Calculated properties

the Al adatom on Al-terminated D022 Al3V(101), ideal cut, lowest-energy termination
functional: RPBE
remark: the same calculation in r2SCAN missed its lab check on pure metals' adatoms; this ideal face wouldn't be stable in equilibrium
migration barrier (along [010]): 0.80 eV
migration barrier (across [010]): 1.14 eV

missing copper atom on the C2/m CuAl(20-1) surface terminated by both aluminum and copper, top atoms shifted to the lowest form found in the cut's own cell, cell with β = 125°
functional: r2SCAN
remark: this method missed its lab check on pure metals' adatoms; a lower path may exist; this form of the face wouldn't be stable in equilibrium
migration barrier (across [0-10]): 1.64 eV